First-principles data

## Ta5V (space group P4/mmm), +1.5% uniaxial strain along [110]
r2SCAN meta-GGA results
remark: without LO-TO splitting
top zone-centre optical mode: 212 cm⁻¹

## monoclinic MgCd2PClI2 (space group No. 6), in the MgCd2AsClI2 lattice
r2SCAN meta-GGA results
remark: without LO-TO splitting
top zone-centre optical mode: 348 cm⁻¹

## PbGe2S2Se (space group Cmc21), on the lattice of PbSn2S2Se
DFT (PBEsol) results
remark: without LO-TO splitting
top zone-centre optical mode: 284 cm⁻¹

## triclinic Li2Sr2BrCl5 (space group No. 1), in the Li2Ca2BrCl5 lattice
r2SCAN meta-GGA results
remark: without LO-TO splitting
top zone-centre optical mode: 321 cm⁻¹

## cubic PbWO3 (space group No. 221)
HSE06 hybrid DFT results
remark: without LO-TO splitting
top zone-centre optical mode: 579 cm⁻¹

## tetragonal ZnTiN2 (space group No. 122), +3.38% [001]/[100] shear strain
DFT (PBEsol) results
remark: without LO-TO splitting
top zone-centre optical mode: 758 cm⁻¹

## rhombohedral PdO2 (space group No. 166), in the NiO2 lattice
rVV10 results
remark: without LO-TO splitting
top zone-centre optical mode: 607 cm⁻¹

## rhombohedral V4Ta (space group No. 166)
DFT (PBEsol) results
remark: without LO-TO splitting
top zone-centre optical mode: 230 cm⁻¹